DFT results

With PBEsol ΔSCF on r²SCAN+rVV10 geometries, we obtain for a C atom (in C6H18N3O3Zr; bonded to 2 H, N and O) of the adsorbed product of the step O-Zr(NMe2)3* + O3 → O-Zr(NMe2)2(NMeCH2-OOOH)* (earlier: Zr(NMe2)4 binds at O-H and loses NMe2 as HNMe2) on α-cristobalite SiO2(101) with 4.9 single silanols per nm² (coverage 0.61 per nm²) (remark: not checked against measurements; the product may have lower forms) a C 1s core-level binding-energy shift relative to C bonded to 3 H and N in gaseous Zr(NMe2)4, averaged over 8 such atoms of 1.66 eV.